Simulation summary

crystal & symmetry & case & functional & remark & result \\
\hline
(111) face of bare copper & - & ordered monolayer of the carboxylic acid C19H38O2 (R-COOH → RCOO* + ½ H2, R = octadecyl), 4.55 × 10¹⁴ molecules/cm², 1 per cell & rev-vdW-DF2 & - & number of gauche bonds in the tails 0 per cell; mean number of bonds to the surface 2 per molecule; mean bond length from the molecule's O to the surface's Cu 1.99 Å \\
solid In(CH2tBu)2(acac) (CH2tBu has SMILES CC(C)(C)[CH2-]) & - & P$\bar{1}$ molecular crystal with 2 formula units in the primitive unit cell & rev-vdW-DF2 & this method missed its lab check on differences between like compounds; probably too high, as the crystal has no thermal expansion or disorder & sublimation entropy at 298 K and 1 bar 256 J/(mol K) \\
YNi$_4$Si & Cmmm & a < b setting & TASK & not checked against measurements & product ρλ of resistivity and mean free path (constant mean free path, along a) 14.8 ×10⁻¹⁶ Ω m²; product ρλ of resistivity and mean free path (constant mean free path, along b) 9.60 ×10⁻¹⁶ Ω m²; product ρλ of resistivity and mean free path (constant mean free path, along c) 10.4 ×10⁻¹⁶ Ω m²; product ρλ of resistivity and mean free path (constant mean free path, averaged over directions) 11.2 ×10⁻¹⁶ Ω m² \\
bare ruthenium(0001) & - & ethanol adsorbed, 1.01 nm² supercell & r2SCAN+rVV10 & - & molecular adsorption energy (negative if bound) -1.01 eV \\